crystal & system & theory & remark & ⁷¹Ga quadrupolar coupling constant C_Q [MHz] \\
\hline
melt-quenched amorphous InGaZnO$_4$ (quench rate 3 K/ps) & Ga atom (bonded to 4 O; 3.55 Å from the defect) at interstitial H (charge +1; as a hydroxyl; nearest metals Zn at 2.4 Å, In at 2.6 Å, In at 2.7 Å, Zn at 2.9 Å and Zn at 3.0 Å) & HSE06 on r2SCAN geometries & such values missed their lab check; a learned potential made the glass & -17.9 \\